Computed values

- tungsten difluoride dioxide (WO₂F₂) in Cmcm, No. 63, electrons in the conduction band: r²SCAN + spin-orbit coupling Seebeck coefficient at 600 K (doping 1e+18 per cm³) -647 μV/K, Seebeck coefficient at 600 K (doping 1e+19 per cm³) -448 μV/K, Seebeck coefficient at 600 K (doping 1e+20 per cm³) -251 μV/K, Seebeck coefficient at 600 K (doping 1e+21 per cm³) -76 μV/K